{"formula": "O vacancy near the o-Hf0.5Zr0.5O2(100)/a-SiO2 interface", "case": "0.3 Å into the orthorhombic Hf0.5Zr0.5O2 from interface 1, total charge 0, reaction: the O vacancy + H2 → 2 H on its cations", "xc": "HISS", "remark": "one path at one site in one model; the bonds that change differ from those named; not checked against measurements", "reverse barrier [eV]": 1.84}
{"formula": "amorphous GaZnO_x (Ga/Zn = 1/1)", "case": "O atom (neighbours Ga at 1.83 Å (which has 4 O), Zn at 2.00 Å (4 O), Zn at 2.04 Å (4 O), Ga at 2.21 Å (4 O); 3.37 Å from the defect) at an O vacancy (charge +1; the missing O was bonded to 2 Ga and 1 Zn; nearest metals Ga at 1.8 Å, Zn at 2.0 Å, Ga at 2.7 Å, Ga at 3.5 Å and Ga at 3.6 Å)", "xc": "r2SCAN meta-GGA", "remark": "not checked against measurements; a learned potential made the glass; this form is never the stable one in HSE06", "isotropic ¹⁷O hyperfine coupling [MHz]": -41.3, "principal ¹⁷O hyperfine value (smallest in size) [MHz]": -33.3, "principal ¹⁷O hyperfine value (middle in size) [MHz]": -33.4, "principal ¹⁷O hyperfine value (largest in size) [MHz]": -57.2}
{"formula": "amorphous SiO2 with 4.1 OH per nm²", "case": "reaction O-[C5H13O2Si]* + Hf(OtBu)4 → O-Hf(OtBu)3* + [C5H13O2Si]OtBu (Hf(OtBu)4 = tetrakis(tert-butoxo)hafnium) at a full inhibitor layer of trimethoxy(propyl)silane (bound by Si(nPr)(OMe)3 + H* → SiC5H13O2* + CH4O; 2.8 per nm²), 1.45 nm² cell, gas at 10 Pa", "xc": "transition-state theory on ωB97M-V//r2SCAN+rVV10", "remark": "not checked against measurements; from a constrained structure, not a true saddle; one patch of a glass that a learned potential made; the slab has a lower form; with estimated vibrations", "log10 of the rate constant of the reaction from the adsorbed state in s⁻¹ (250 °C)": -37.5}
{"formula": "the aqueous equilibrium [WO3(OH)]⁻ + H2O2 ⇌ [WO2(O2)(OH)]⁻ + H2O", "case": "ligand, in any protonation state: peroxide", "xc": "ωB97M-V/SMD//B3LYP-D4 with 12 explicit outer waters plus a DLPNO-CCSD(T) correction found without them", "remark": "not checked against measurements, and ωB97M-V/SMD's mean absolute error on binding constants is 1.8 log units", "log10 of the equilibrium constant at 25 °C": 3.7}
{"formula": "amorphous GaZnO_x (Ga/Zn = 1/5)", "case": "O atom (neighbours Ga at 1.85 Å (which has 4 O), Ga at 1.89 Å (4 O), Ga at 1.97 Å (3 O); 3.5 Å from the defect) at an O vacancy holding one H (charge 0; as H on metal; the missing O was bonded to 1 Ga and 3 Zn; nearest metals Ga at 1.6 Å, Zn at 2.0 Å, Zn at 2.1 Å, Zn at 2.8 Å and Ga at 3.2 Å)", "xc": "r2SCAN meta-GGA", "remark": "not checked against measurements; a learned potential made the glass; this form is never the stable one in HSE06", "isotropic ¹⁷O hyperfine coupling [MHz]": -54.5, "principal ¹⁷O hyperfine value (smallest in size) [MHz]": -47.6, "principal ¹⁷O hyperfine value (middle in size) [MHz]": -47.7, "principal ¹⁷O hyperfine value (largest in size) [MHz]": -68.2}
{"formula": "clean bixbyite In2O3(111)", "case": "reaction In* + 3 Hacac(g) → In vacancy holding 3 H + In(acac)3(g) at a top In atom (originally bonded to 5 O), periodic surface cell, 1.78 nm² in area", "xc": "rev-vdW-DF2//r2SCAN+rVV10", "remark": "r2SCAN+rVV10 missed its lab check on which materials etch", "overall reaction energy per atom removed [eV]": -0.76}
{"formula": "an N vacancy near the interface of Al2O3 on Al0.25Ga0.75N(0001)", "case": "6.1 Å into the Al0.25Ga0.75N from interface 2, the N face, (000-1), of Al0.25Ga0.75N against Al2O3, at a site bonded to 1 Al + 3 Ga", "xc": "HSE06 hybrid DFT", "remark": "one site in one model; a metastable level; this method missed its lab check", "transition level above valence band of amorphous Al2O3 (+2/+1) [eV]": 1.59, "transition level below conduction band of amorphous Al2O3 (+2/+1) [eV]": 3.85}
{"formula": "otherwise hydrogen-covered GaN(0001) surface", "case": "reaction NH3(g) + CH3* → NH2* + CH4(g) (exchange with a surface group; the molecule's H atom bonds to the surface group's C atom, and the rest of the molecule stays on the surface) at a surface B atom next to Ga, H coverage of 3/4 monolayer, adjacent Ga-H group, surface supercell of 1.05 nm²", "xc": "transition-state theory on rev-vdW-DF2//r2SCAN+rVV10", "remark": "not checked against measurements", "log10 of the rate of crossing the barrier in s⁻¹ (from the gas at 1 Torr, per free site, 700 °C)": 1.9, "log10 of the rate of crossing the barrier in s⁻¹ (from the gas at 1 Torr, per free site, 900 °C)": 2.1, "log10 of the rate of crossing the barrier in s⁻¹ (from the gas at 1 Torr, per free site, 1100 °C)": 2.2, "log10 of the rate constant of crossing the barrier in s⁻¹ (from the adsorbed state, 700 °C)": 4.3, "log10 of the rate constant of crossing the barrier in s⁻¹ (from the adsorbed state, 900 °C)": 5.8, "log10 of the rate constant of crossing the barrier in s⁻¹ (from the adsorbed state, 1100 °C)": 6.9}